{"compound": "monoclinic HfO2", "space_group": "P2_1/c", "system": "Er_Hf, q = -1", "method": "PBEsol", "interatomic separation r(Er-O) for the 2 O atoms closest to Er [Å]": 2.14, "radial force constant k_r between Er and each of its 2 nearest O neighbours [eV/Å²]": 6.4, "separation between erbium and its 3rd closest neighbouring oxygen atom [Å]": 2.21, "spring constant for stretching between erbium and the 3rd closest oxygen atom [eV/Å²]": 4.8, "Er–O distance (4th nearest O atom) [Å]": 2.24, "Er–O stretching force constant for the 4th nearest O atom [eV/Å²]": 3.3}
{"compound": "sphalerite-type CdTe", "system": "Sb_Cd, total spin moment of 1 μB in the +2 charge state and 0 μB in the +1 charge state", "method": "HISS", "remark": "such values missed their lab check", "ΔE_rel at q = +2, initial geometry q = +1 [eV]": 0.23, "electron–phonon coupling strength (Huang–Rhys factor) in charge state +2, from the geometry of charge state +1": 17, "accepting-mode phonon energy ħΩ for charge state +2, along the +2/+1 configuration coordinate [meV]": 13, "ΔE_rel at q = +1, initial geometry q = +2 [eV]": 0.27, "electron–phonon coupling strength (Huang–Rhys factor) in charge state +1, from the geometry of charge state +2": 18, "accepting-mode phonon energy ħΩ for charge state +1, along the +2/+1 configuration coordinate [meV]": 14}
{"compound": "hexagonal Mo1 P1", "space_group": "P-6m2", "system": "magnesium diffusing by the vacancy mechanism, substitutional on the Mo site, paired with V_Mo", "method": "r²SCAN", "remark": "a structure wasn't relaxed in its final electronic state", "net Bader charge of the Mg atom in the transition state [e]": 1.65, "Mg magnetic moment at the saddle point [μB]": 0, "relaxation volume at the saddle point [Å³]": 9.9, "shortest Mg-P interatomic distance at the saddle point [Å]": 2.53, "shortest Mg-Mo interatomic distance at the saddle point [Å]": 3.12}
{"compound": "the reactant complex of the gas-phase protolysis AlH(CH3O)(CH3) + CH3OH → AlH(CH3O)2 + CH4", "system": "singlet", "method": "ωB97M-V//ωB97X-D3(BJ)", "remark": "not checked against measurements", "relative enthalpy ΔH at 298 K (isolated reactants taken as zero) [kJ/mol]": -84.2}
{"compound": "amorphous In-Ga-Zn oxide (In:Ga:Zn = 3:2:1)", "system": "O atom (bonded to 3 In and 1 Ga; 3.40 Å from the defect) at interstitial H (charge -1; as a hydroxyl; nearest metals Ga at 2.5 Å, Ga at 2.6 Å, Ga at 2.6 Å, In at 2.8 Å and In at 2.8 Å)", "method": "r²SCAN", "remark": "such values missed their lab check; a learned potential made the glass; it may ionize in a larger cell; metals trap two of the electrons, and in HSE06 such forms are almost never as stable as charge +1; includes a lasting rearrangement of the glass; the sign means little, as η is near 1", "¹⁷O QCC (C_Q) [MHz]": 2.13, "asymmetry η_Q of the quadrupole coupling tensor": 0.95}
{"compound": "SiCl_ad on the Si termination of tetragonal WSi2(112) already bearing O adatoms at an areal density of 12.9 nm⁻²", "system": "supercell area of 1.24 nm²", "method": "optB88-vdW//rev-vdW-DF2", "remark": "the same calculation in rev-vdW-DF2 missed its lab check on clean surfaces; the surface itself rearranges; the layer rearranges into a higher form than its reference, and a lower one may exist; an adsorbed state may be short-lived; may include a further rebuilding of the surface", "energy of formation from SiH4(g), HCl(g) and H2(g) [eV]": 0.11, "change in adsorbate binding energy from the clean surface (positive = weakened, negative = strengthened) [eV]": 1.19}
{"compound": "V_Ge near the GeO2/Ge(001) interface", "system": "site with 4 bonded Ge neighbours, 2.1 Å into Ge from interface 1", "method": "HSE06", "remark": "one site in one model; the defect moves or rebonds away from this site; includes a wider rearrangement of the stack; its rebonding leaves an atom further out short of a bond; not converged with the cell's size; this method missed its lab check", "Hubbard U of the defect level, U_eff, with q = -3 as the middle charge state [eV]": -0.95}
{"compound": "zinc-blende ZnSe", "space_group": "F-43m", "system": "Re_Zn", "method": "r²SCAN", "remark": "the spin is unsure", "number of unpaired spins in charge state +3": 2, "number of unpaired spins in charge state +2": 1, "number of unpaired spins in charge state +1": 0.0, "Re local moment for q = +3 (PAW sphere) [μB]": 1.38, "Re local moment for q = +2 (PAW sphere) [μB]": 0.74}
{"compound": "Si–N bond-breaking reaction between H2F3⁻ and a cluster mimicking silicon nitride (Si(NHSiH3)(OH)2-NHSiH3) under aqueous conditions", "system": "associative attack at 1 molar etchant, with 3 more water molecules included explicitly", "method": "LC-ωPBE-D3(BJ)/SMD//B3LYP-D4", "remark": "this method missed its lab check", "free energy of the pre-reaction complex with respect to the isolated reactants at 25 °C [kJ/mol]": 16.8, "free energy of TS1 (Si–F formation with H transfer) relative to the isolated reactants at 25 °C [kJ/mol]": 57.8, "ΔG of the adduct intermediate with respect to the separate reactants at 25 °C [kJ/mol]": -4.7, "Gibbs free energy of TS2 (Si–N bond cleavage) relative to the separated reactants at 25 °C [kJ/mol]": 8.8, "relative free energy of the product complex (PC) at 25 °C, with the sum of the isolated reactants set to zero [kJ/mol]": -40.9}
{"compound": "Ga-Zn-O in the amorphous phase (Ga:Zn at. ratio 5:1)", "system": "Ga atom (bonded to 4 O; 3.88 Å from the defect) at an O vacancy holding one H (charge +1; as H on metal; the missing O was bonded to 2 Ga and 1 Zn; nearest metals Ga at 1.6 Å, Zn at 2.3 Å, Ga at 2.8 Å, Ga at 2.8 Å and Ga at 3.2 Å)", "method": "LAK on r2SCAN geometries", "remark": "such values missed their lab check; a learned potential made the glass; the sign means little, as η is near 1", "⁷¹Ga quadrupolar coupling constant C_Q [MHz]": 12.2}
{"compound": "theta-Al2O3", "system": "Hf_Al, charge 0, spin 1/2, on the Al site with 6 O at a mean 1.93 Å, about Cs symmetry, nucleus: Al with 6 O at 1.84 to 2.00 Å, 4.39 Å from the atom with the most spin", "method": "r2SCAN on HSE06 geometries", "remark": "the isotropic part lacks core polarization", "²⁷Al isotropic hyperfine coupling constant [MHz]": 35.9, "axial part b of the aluminum-27 hyperfine interaction (A∥ = A_iso + 2b) [MHz]": 1.50}
{"compound": "baddeleyite (ZrO2)", "system": "Co_Zr, charge -2, spin 3/2, about C1 symmetry, nucleus: O with 3 Zr at 2.10 to 2.19 Å and 1 Co at 2.32 Å, 2.32 Å from the atom with the most spin", "method": "HSE06", "integrated p spin density inside the atomic PAW sphere [electrons]": 0.015}
{"compound": "aqueous Ga(OH)F(H2O)-NHGa(OH)2(H2O) + OH⁻ reaction (Ga–N cleavage, GaN cluster model)", "system": "3 more waters included explicitly, 1 mol dm⁻³ etchant, proceeds by hydrolysis", "method": "ωB97M-V/SMD//B3LYP-D4", "remark": "this method missed its lab check; the metal has fewer neighbors than in many solids, so may react far more easily than its film; the metal may hold too few waters; ωB97M-V's barriers on metals are below measured ones; forms with a further bridge, which can be much lower, were left out", "gas-phase ΔE_el part of the activation Gibbs energy at 25 °C [kJ/mol]": 57.9, "implicit solvation term in ΔG‡ (25 °C) [kJ/mol]": 2.5, "contribution of the zero-point energy change to the free energy of activation at 25 °C [kJ/mol]": -7.3, "thermal contribution to the activation enthalpy (excluding zero-point energy) at 25 °C [kJ/mol]": -1.1, "entropy term (-TΔS) of the free energy barrier at 25 °C [kJ/mol]": 2.3}
{"compound": "hydroxylated w-ZnO(0001) with a bridging OH coverage of 5.6 nm⁻²", "system": "surface Zn atom (bonded to 4 O; 1.3 Å below the adsorbate-free surface's top heavy atom) beside the adsorbed product of the step O-Sn(OMe)3* + H2O → O-Sn(OH)(OMe)2* + MeOH (earlier: Sn(OMe)4 monomer binds at O-H and loses OMe as MeOH), θ = 0.92 nm⁻²", "method": "HSE06 ΔSCF on r2SCAN+rVV10 geometries", "remark": "its lab check passed, but had no case like this; the slab has an unscreened polarization field; the slab's own field lowers the top's lines by roughly 0.2 eV against the substrate's; the product may have lower forms", "E_B(Zn 2p3/2) − E_B(substrate Zn 2p3/2) [eV]": 0.78}
{"compound": "In-Zn-O in the amorphous phase (In:Zn at. ratio 1:1)", "system": "O atom (bonded to 2 In and 2 Zn; 3.10 Å from the defect) at an O vacancy (charge 0; the missing O was bonded to 1 In and 2 Zn; nearest metals Zn at 1.4 Å, Zn at 1.7 Å, In at 1.9 Å, Zn at 3.4 Å and Zn at 3.5 Å)", "method": "r²SCAN", "remark": "not checked against measurements; a learned potential made the glass; with the core hole its sign may differ", "initial-state O 1s core-level binding energy shift relative to the O average in the defect-free film [eV]": 0.44, "change in the atom's initial-state O 1s binding energy on introducing the defect [eV]": 0.05}
{"compound": "monoclinic P21/c HfO2 with 12.5% cation-site La doping and 3.12% of O sites vacant for charge compensation", "system": "in-plane lattice fixed to the polar phase's (001) plane at +2% biaxial strain, most stable orientation of this phase, one Hf28La4O62 special quasirandom structure", "method": "r2SCAN+rVV10", "average effective coordination number of La": 6.5, "average bond length l_av of La [Å]": 2.390, "average effective coordination number of Hf": 6.4, "average bond length l_av of Hf [Å]": 2.123, "average effective coordination number of O": 3.2, "average bond length l_av of O [Å]": 2.136}
{"compound": "β-Ga2O3", "space_group": "C2/m", "system": "Hf on Ga's site next to Zn on Ga's site, in its lowest form at each charge", "method": "r²SCAN", "remark": "the supercell may bias an open shell's anisotropy; not checked against measurements", "slope of defect formation energy vs. (001) biaxial tensile strain, charge state +1, Fermi level at VBM [meV/%]": -208, "strain sensitivity of the charged-state formation energy at the VBM, q = +1, uniaxial tensile stress along [100], signed per unit tensile strain [meV/%]": -59}
{"compound": "amorphous Ga-Zn oxide (Ga:Zn = 1:5)", "system": "O atom (neighbours Zn at 1.89 Å (which has 4 O), Zn at 1.96 Å (4 O), Zn at 1.99 Å (4 O), Zn at 2.00 Å (4 O)), defect-free, quenched sample 1, 1 eV broadening, energy scale calibrated to ZnO's measured peak", "method": "LAK with a full core hole on r2SCAN geometries", "remark": "such values missed their lab check; a learned potential made the glass", "oxygen K-edge XAS onset (0.25 Mb cross-section threshold) [eV]": 532.33, "centre of gravity of the oxygen K-edge X-ray absorption spectrum over 528–548 eV [eV]": 538.60, "energy of the 1st of 2 peaks in the oxygen K-edge X-ray absorption spectrum [eV]": 534.3, "O K-edge NEXAFS peak energy (2nd peak out of 2) [eV]": 543.6}
{"compound": "orthorhombic Pd1 Si1", "space_group": "Pnma", "system": "freestanding NW (wire axis ∥ [100], D = 0.73 nm), longitudinal transport at 300 K, one 16-atom Pd8Si8 unit per period", "method": "RPBE on rescaled r2SCAN geometries", "remark": "not checked against measurements; partly reconstructed from the ideal cut", "conductance in the ballistic limit [G₀]": 3.67, "specific ballistic conductance G_b/A [×10¹⁵ S/m²]": 0.655, "specific ballistic conductance (G/A) divided by its bulk value": 1.13, "conductivity relative to bulk at the same constant relaxation time": 0.525}
{"compound": "bare (10-10) surface of AlN", "system": "etch step *Al + *NH2 + HF(g) → *Al-F + NH3(g) (HF turning NH2 into NH3; once the site has reacted with 2 HF), cell area 0.93 nm²", "method": "r2SCAN+rVV10", "outward surface dipole change per cell from before to after the step, with any gas-phase product removed [e Å]": -0.19}
{"compound": "pristine Ru(0001)", "system": "ordered monolayer of the sulfonic acid C6H6O3S (R-SO3H → RSO3* + ½ H2, R = phenyl), 4.54 × 10¹⁴ molecules/cm², 2 per cell", "method": "r2SCAN+rVV10 on rev-vdW-DF2 geometries", "remark": "not checked against measurements", "reaction energy per molecule relative to the uncoated surface and gas-phase molecules (negative = favorable) [eV]": -2.51, "WF of the uncoated surface [eV]": 5.16}
{"compound": "Ga-Zn-O in the amorphous phase (Ga:Zn at. ratio 2:1)", "system": "Ga atom (with a share of the trapped electrons; neighbours O at 1.85, 1.86 and 1.86 Å; nearest metal Ga at 2.41 Å; 3.45 Å from the defect) at interstitial H (charge -1; as a hydroxyl; nearest metals Ga at 2.3 Å, Zn at 2.5 Å, Ga at 2.7 Å, Zn at 2.8 Å and Ga at 2.9 Å)", "method": "LAK on r2SCAN geometries", "remark": "such values missed their lab check; a learned potential made the glass; metals trap two of the electrons", "⁷¹Ga quadrupolar coupling constant C_Q [MHz]": 13.3, "asymmetry η_Q of the quadrupole coupling tensor": 0.77}
{"compound": "Zn/Hf co-substituted wurtzite GaN with cation-site fractions of 16.7% Zn and 16.7% Hf", "system": "biaxially strained (+2%) (0001) film, single Ga32Zn8Hf8N48 SQS, coherent polarization reversal through the layered hexagonal phase", "method": "HSE06 on r2SCAN+rVV10 geometries", "theoretical energy band gap (at the transition state) [eV]": 2.47}
{"compound": "β-Si3N4(0001) covered with NH2 (6.0 nm⁻²) and NH (6.0 nm⁻²)", "system": "band of the bend of NH bonded to two Si (the lower in wavenumber of 2 such; one mode per cell) at the reacting site before the step N-HfCl(NH2)2* + NH3 → N-Hf(NH2)3* + HCl (earlier: HfCl4 binds at N-H and loses Cl as HCl, then NH3 replaces the grafted group's Cl with NH2, releasing HCl (twice)), 1.5 nm² surface cell", "method": "rev-vdW-DF2", "remark": "such values missed their lab check in r2SCAN+rVV10; less sure, as it couples to atoms that were held", "wave number (harmonic) [cm-1]": 704}
{"compound": "Hf1 O4 Zr1", "space_group": "Pc", "system": "F_O-N_O, polar orthorhombic phase, Hf and Zr in alternate (001) planes, charge -1, spin 1/2, on the O site with 1 Hf and 2 Zr at a mean 2.11 Å and the O site with 2 Hf and 2 Zr at a mean 2.19 Å, about C1 symmetry, nucleus: O with 2 Zr at 2.01 to 2.20 Å and 1 Hf at 2.08 Å, 2.2 Å from the atom with the most spin", "method": "r2SCAN on HSE06 geometries", "C_Q(¹⁷O) [MHz]": 1.63, "Voronoi atomic spin population ρ [electrons]": 0.053}
{"compound": "elementary step BH3* + Cl* ⟶ BH2* + HCl* on Cl-precovered Ir(111) at 7.8 Cl per nm²", "system": "supercell area of 1.03 nm²", "method": "harmonic transition-state theory on rev-vdW-DF2", "remark": "this method missed its lab check on clean surfaces' barriers; the layer rearranges into a higher form than its reference, and a lower one may exist; an adsorbed state may be short-lived; the search may have missed a lower arrangement of the layer; further bonds break past the saddle", "log₁₀(k_−1/s⁻¹), reverse step, per site with θ = 1 for each reacting adsorbate, T = 300 °C": 5.5}
{"compound": "bilayer of GaSe-type Ga2SSe (Se-Ga-Ga-S from the bottom) on GaSe in AbbA BaaB stacking", "system": "site order bottom to top, uppercase = anion, coherently strained layers", "method": "HSE06 on r2SCAN+rVV10 geometries", "remark": "not checked against measurements", "theoretical energy band gap [eV]": 2.58}
{"compound": "amorphous In-Ga-Zn-O (In:Ga:Zn = 10:1:1)", "system": "O atom (bonded to 3 In; 3.67 Å from the defect) at interstitial H (charge -1; as a hydroxyl; nearest metals In at 2.4 Å, In at 2.5 Å, In at 2.7 Å, In at 2.9 Å and Ga at 3.2 Å)", "method": "LAK on r2SCAN geometries", "remark": "such values missed their lab check; a learned potential made the glass; it may ionize in a larger cell; metals trap two of the electrons, and in HSE06 such forms are almost never as stable as charge +1; includes a lasting rearrangement of the glass", "¹⁷O QCC (C_Q) [MHz]": 3.70}
{"compound": "one C atom on free-standing monolayer h-BN with a Stone-Wales defect", "system": "the relaxed defect's two sides differ, and one is called the upper, where it lands from below", "method": "r2SCAN+rVV10", "remark": "bonds of the sheet break open; the atom heals the defect", "height above the mid-plane of the sheet [Å]": -1.22, "net atomic charge of C from Bader analysis [e]": -0.28, "magnetic moment of C inside the projector-augmented-wave sphere [μB]": 0.77, "shortest guest–sheet C–N distance [Å]": 1.36, "shortest guest–sheet C–B distance [Å]": 1.48, "maximum displacement of the membrane atoms [Å]": 1.14}
{"compound": "CH2 on EtCp-precovered Mo(110) (2.3 EtCp/nm²)", "system": "supercell area of 1.75 nm²", "method": "optB88-vdW//rev-vdW-DF2", "remark": "the same calculation in rev-vdW-DF2 missed its lab check on clean surfaces", "formation energy relative to CH4(g) and H2(g) [eV]": 0.37}
{"compound": "gaseous SnMe2(OH)", "system": "name: hydroxodimethyltin", "method": "binary-encounter-Bethe (BEB) theory on Hartree-Fock orbitals with an ωB97M-V threshold", "remark": "this method missed its lab check", "σ_max (total electron-impact ionization) [Å²]": 11.6}
{"compound": "the aqueous cleavage of the P-O bond of PO(OH)2-OPO(OH)2 (a cluster model of phosphosilicate glass) by F⁻", "system": "3 further explicit waters, etchant at 1 mol/L, associative path", "method": "LC-ωPBE-D3(BJ)/SMD//B3LYP-D4", "remark": "this method missed its lab check; the change with temperature is unreliable", "decadic logarithm of the Eyring–Polanyi rate per bond in s⁻¹ at 80 °C with etchant at 1 mol dm⁻³": -1.0}